DFT results

We ran r²SCAN+rVV10 on the band of the antisymmetric deformation of CH3 bonded to Si (6 modes per cell) at the reacting site before the step O-SiMe3* + SiH(NMe2)3 → O-SiH(NMe2)2* + SiMe3(NMe2) (earlier: SiMe3(NMe2) binds at O-H and loses NMe2 as HNMe2) on (101)-oriented alpha-cristobalite SiO$_2$ with 4.9 Q3 Si-OH surface sites per nm² (1.6 nm² cell) (remark: such values missed their lab check in r2SCAN+rVV10) and found that its mean harmonic wavenumber weighted by IR intensity is 1455 cm⁻¹ and its harmonic band position after H → D exchange is 1049 cm⁻¹.